DFT results

ZnSnAs2 in R3m | OFR2 | electronic density of states near the Fermi level (within about 0.2 eV): 0.050 states/eV per atom
RhAl3 in Cmcm | HSE06 | electronic density of states near the Fermi level (within about 0.2 eV): 0.217 states/eV per atom
Ta2Cu2In in I4/mmm | r2SCAN+SOC | electronic density of states near the Fermi level (within about 0.2 eV): 0.929 states/eV per atom
4H-Au in P6₃/mmc | TM | electronic density of states near the Fermi level (within about 0.2 eV): 0.289 states/eV per atom | avg. Fermi velocity v_F: 13.10 10⁵ m/s